EuGeRuO6 (P312) by DFT-r2SCAN → distance to the next valence band of its spin 0.01 eV
Hf2PdPt3 (P4mm) by DFT-r2SCAN → shear modulus 52.3 GPa, Young's modulus 144 GPa, Poisson ratio 0.38, density 17 g/cm³, hydrostatic bulk modulus 198 GPa, universal anisotropy index 4.0